Simulation summary

bare Co(0001), ordered monolayer of the phosphonic acid C11H26NO3P (R-PO(OH)2 → RPO3H* + ½ H2, R = 11-aminoundecyl), 4.76 molecules per nm², 1 per cell
functional: optB88-vdW on rev-vdW-DF2 geometries
remark: not checked against measurements; uncertain by about 0.2 μB
ΔM_spin of the FM slab upon adsorption: 0.0 μB per molecule